Calculated properties

With r2SCAN, we obtain for aluminum incorporated on the hafnium sublattice in ordered Hf0.5Zr0.5O2 (#7) (ordered mixed crystal) an acceptor ionization energy (-/0) of 0.38 eV. With DD-RSH-CAM, we obtain for lanthanum incorporated on the barium sublattice in Ba2Mg(BO3)2 (#166) an E(0/+) - E_VBM of 6.66 eV, a donor ionization energy (0/+) of 1.80 eV, an acceptor ionization energy (-/0) of 7.09 eV and an E_CBM - E(-/0) of 1.38 eV. With r2SCAN, we obtain for carbon incorporated on the oxygen sublattice neighboring a native gallium interstitial in monoclinic Ga2O3 (remark: C_O–Ga_i(+6) may not be converged) an E(3+/6+) - E_VBM of 0.70 eV. With r2SCAN, we obtain for barium incorporated on the hafnium sublattice neighboring niobium incorporated on the hafnium sublattice in monoclinic HfO2 (#14) (remark: the host may rearrange around Ba_Hf–Nb_Hf(+1)) an E(-/+) - E_VBM of 0.62 eV.